1. yttrium tungsten nitride YWN3 in C2/c, electron carriers: r²SCAN with spin–orbit coupling Seebeck coefficient at 600 K (doping 1e+18 per cm³) -753 μV/K, Seebeck coefficient at 600 K (doping 1e+19 per cm³) -555 μV/K, Seebeck coefficient at 600 K (doping 1e+20 per cm³) -357 μV/K, Seebeck coefficient at 600 K (doping 1e+21 per cm³) -165 μV/K
2. potassium uranium oxide K4UO5 in P-1, electron carriers: HSE06 with spin–orbit coupling (remark: The electrons are so heavy that they may hop rather than move in bands, which the calculation assumes) Seebeck coefficient at 600 K (doping 1e+18 per cm³) -762 μV/K, Seebeck coefficient at 600 K (doping 1e+19 per cm³) -564 μV/K, Seebeck coefficient at 600 K (doping 1e+20 per cm³) -364 μV/K, Seebeck coefficient at 600 K (doping 1e+21 per cm³) -156 μV/K
3. NaNbO2F2 in P21/c, electron carriers: r²SCAN with spin–orbit coupling Seebeck coefficient at 600 K (doping 1e+18 per cm³) -783 μV/K, Seebeck coefficient at 600 K (doping 1e+19 per cm³) -585 μV/K, Seebeck coefficient at 600 K (doping 1e+20 per cm³) -386 μV/K, Seebeck coefficient at 600 K (doping 1e+21 per cm³) -183 μV/K
4. palladium tin selenide PdSnSe3 in C2/m, electron carriers: r²SCAN with spin–orbit coupling (remark: The undoped crystal's own electrons and holes change the coefficient by 10 μV/K or more up to 10¹⁸ per cm³ at 900 K, and the second set's often at heavier doping and lower temperature too. Those values hang on the gap, and on giving electrons and holes the same relaxation time. r2SCAN usually makes a gap too narrow. HSE06 gives these bands a gap of 1.42 eV) Seebeck coefficient at 600 K (doping 1e+18 per cm³) -537 μV/K, Seebeck coefficient at 600 K (doping 1e+19 per cm³) -342 μV/K, Seebeck coefficient at 600 K (doping 1e+20 per cm³) -164 μV/K, Seebeck coefficient at 600 K (doping 1e+21 per cm³) -75 μV/K
5. SnGeO3 in P21/c, electron carriers: HSE06 with spin–orbit coupling Seebeck coefficient at 600 K (doping 1e+18 per cm³) -519 μV/K, Seebeck coefficient at 600 K (doping 1e+19 per cm³) -323 μV/K, Seebeck coefficient at 600 K (doping 1e+20 per cm³) -144 μV/K, Seebeck coefficient at 600 K (doping 1e+21 per cm³) -47 μV/K
6. Na3Bi in Fm-3m, electrons: r²SCAN with spin–orbit coupling (remark: The undoped crystal's own electrons and holes change the coefficient by 10 μV/K or more up to 10¹⁸ per cm³ at 300 K, up to 10¹⁸ at 600 K and up to 10¹⁹ at 900 K, and the second set's often at heavier doping and lower temperature too. Those values hang on the gap, and on giving electrons and holes the same relaxation time. r2SCAN can close a real gap. HSE06 gives these bands no gap) Seebeck coefficient at 600 K (doping 1e+18 per cm³) -73 μV/K, Seebeck coefficient at 600 K (doping 1e+19 per cm³) -89 μV/K
7. lanthanum chromium oxide La6CrO12 in R-3, mobile holes (h⁺): r²SCAN with spin–orbit coupling (remark: The undoped crystal's own electrons and holes change the coefficient by 10 μV/K or more up to 10¹⁹ per cm³ at 900 K, and the second set's often at heavier doping and lower temperature too. Those values hang on the gap, and on giving electrons and holes the same relaxation time. r2SCAN usually makes a gap too narrow. HSE06 gives these bands a gap of 2.03 eV; The holes are so heavy that they may hop rather than move in bands, which the calculation assumes) Seebeck coefficient at 600 K (doping 1e+18 per cm³) 832 μV/K, Seebeck coefficient at 600 K (doping 1e+19 per cm³) 636 μV/K, Seebeck coefficient at 600 K (doping 1e+20 per cm³) 438 μV/K, Seebeck coefficient at 600 K (doping 1e+21 per cm³) 240 μV/K
8. mercury zinc telluride HgZnTe2 in Pmn21, mobile holes (h⁺): HSE06 with spin–orbit coupling Seebeck coefficient at 600 K (doping 1e+18 per cm³) 516 μV/K, Seebeck coefficient at 600 K (doping 1e+19 per cm³) 324 μV/K, Seebeck coefficient at 600 K (doping 1e+20 per cm³) 161 μV/K, Seebeck coefficient at 600 K (doping 1e+21 per cm³) 48 μV/K
9. K2NiAs2 in Cmcm, electrons: HSE06 with spin–orbit coupling Seebeck coefficient at 600 K (doping 1e+18 per cm³) -584 μV/K, Seebeck coefficient at 600 K (doping 1e+19 per cm³) -386 μV/K, Seebeck coefficient at 600 K (doping 1e+20 per cm³) -196 μV/K, Seebeck coefficient at 600 K (doping 1e+21 per cm³) -86 μV/K
10. Y2ZnS4 thiospinel, electron carriers: r²SCAN with spin–orbit coupling Seebeck coefficient at 600 K (doping 1e+18 per cm³) -418 μV/K, Seebeck coefficient at 600 K (doping 1e+19 per cm³) -227 μV/K, Seebeck coefficient at 600 K (doping 1e+20 per cm³) -80 μV/K
11. magnesium indium fluoride MgInF5 in C2/c, electron carriers: r²SCAN with spin–orbit coupling Seebeck coefficient at 600 K (doping 1e+18 per cm³) -513 μV/K, Seebeck coefficient at 600 K (doping 1e+19 per cm³) -317 μV/K, Seebeck coefficient at 600 K (doping 1e+20 per cm³) -139 μV/K
12. copper cadmium gallium telluride CuCd2GaTe4 in I-42m, mobile holes (h⁺): r²SCAN with spin–orbit coupling (remark: The undoped crystal's own electrons and holes change the coefficient by 10 μV/K or more up to 10¹⁹ per cm³ at 900 K, and the second set's often at heavier doping and lower temperature too. Those values hang on the gap, and on giving electrons and holes the same relaxation time. r2SCAN usually makes a gap too narrow. HSE06 gives these bands a gap of 1.09 eV) Seebeck coefficient at 600 K (doping 1e+18 per cm³) 558 μV/K, Seebeck coefficient at 600 K (doping 1e+19 per cm³) 368 μV/K, Seebeck coefficient at 600 K (doping 1e+20 per cm³) 184 μV/K, Seebeck coefficient at 600 K (doping 1e+21 per cm³) 64 μV/K
13. zinc titanium oxide ZnTiO3 in R-3c, electron carriers: r²SCAN with spin–orbit coupling Seebeck coefficient at 600 K (doping 1e+18 per cm³) -789 μV/K, Seebeck coefficient at 600 K (doping 1e+19 per cm³) -591 μV/K, Seebeck coefficient at 600 K (doping 1e+20 per cm³) -393 μV/K, Seebeck coefficient at 600 K (doping 1e+21 per cm³) -198 μV/K
14. BiGa3(BO3)4 in R32, mobile holes (h⁺): r²SCAN with spin–orbit coupling Seebeck coefficient at 600 K (doping 1e+18 per cm³) 719 μV/K, Seebeck coefficient at 600 K (doping 1e+19 per cm³) 520 μV/K, Seebeck coefficient at 600 K (doping 1e+20 per cm³) 323 μV/K, Seebeck coefficient at 600 K (doping 1e+21 per cm³) 133 μV/K
15. Ag2BiScSe4 in P2/m, holes: r²SCAN with spin–orbit coupling (remark: The undoped crystal's own electrons and holes change the coefficient by 10 μV/K or more up to 10¹⁸ per cm³ at 600 K and up to 10¹⁹ at 900 K, and the second set's often at heavier doping and lower temperature too. Those values hang on the gap, and on giving electrons and holes the same relaxation time. r2SCAN usually makes a gap too narrow. HSE06 gives these bands a gap of 0.70 eV) Seebeck coefficient at 600 K (doping 1e+18 per cm³) 420 μV/K, Seebeck coefficient at 600 K (doping 1e+19 per cm³) 275 μV/K, Seebeck coefficient at 600 K (doping 1e+20 per cm³) 157 μV/K, Seebeck coefficient at 600 K (doping 1e+21 per cm³) 75 μV/K
16. defect chalcopyrite HgGa2Se4 in I-4, holes: HSE06 with spin–orbit coupling Seebeck coefficient at 600 K (doping 1e+18 per cm³) 595 μV/K, Seebeck coefficient at 600 K (doping 1e+19 per cm³) 402 μV/K, Seebeck coefficient at 600 K (doping 1e+20 per cm³) 235 μV/K, Seebeck coefficient at 600 K (doping 1e+21 per cm³) 111 μV/K